Calculated properties

Calculations on a C atom (in a molecule with no bond to the surface; bonded to H and 2 C; one of 4 alike) of intact adsorbed benzotriazole on hydroxylated α-Al2O3(0001), with 15.3 bridging OH per nm² (coverage 0.73 per nm²) with r²SCAN on r²SCAN+rVV10 geometries yield a ground-state QTAIM charge of C of 0.06 e, a QTAIM charge of C in the presence of the core hole, including the hole's charge of -1.24 e, a number of electrons gained by the adsorbate on core-hole formation from Bader analysis, which overestimates the charge transfer of 0.08 and an initial-state ΔBE(C 1s) range across like atoms (max − min) of 0.19 eV. Calculations on an O vacancy with added 2 H near the interface of Al2O3 on 4H-SiC(0001) (0.8 Å into the amorphous Al2O3 from interface 1, the Si face, (0001), of 4H-SiC against Al2O3) with TASK (remark: one site in one model; one charge is only metastable; the passivant doesn't stay bonded at the defect; the same calculation in HSE06 missed its lab check) yield an E_t − E_v (+4/+2), 4H-SiC of -0.67 eV and an E_t − E_v (+3/+2), 4H-SiC of -1.73 eV.